{"compound": "Si0.5Ge0.5(100) with Si–OH and Ge–H on each Si–Ge dimer, placed on alternate sides of the dimer row", "system": "reaction O-H* + WF6 → O-WF5* + HF (first ligand exchange), 1.22 nm² cell", "method": "HSE06-D3(BJ)//r2SCAN+rVV10", "remark": "r2SCAN+rVV10 missed its lab check on barriers; one random arrangement of the alloy", "activation barrier (from the adsorbed state) [eV]": 0.67, "transition-state energy (relative to the separated reactants) [eV]": 0.11, "reverse barrier (from the adsorbed products) [eV]": 1.34, "overall barrier (largest rise from any state to a later one, desorption included) [eV]": 0.67}